First-principles data

Li₂NpPb₃Se₆ in C2/m, #12 / r²SCAN+rVV10 / hole effective mass at 7° from the c axis: 0.42 m₀ / hole effective mass at 7° from the a* axis: 0.66 m₀ / effective mass of holes in the b direction: 1.2 m₀
Ge₃Nd₄S₁₂ in R3c, #161 / DFT (r2SCAN) / hole eff. mass (ab plane): 1.7 m₀ / m_h* along c: 2.5 m₀